Simulation summary

At the PET-MAD-S 1.6 (machine-learned potential) level, Ta2Nb2MoC5 (R-3m) (+3% biaxial strain in the (0001) plane) shows an E_strained − E_unstrained of 24.04 meV atom⁻¹ and a ⟨σ_∥⟩ (tension positive) of 12.76 GPa.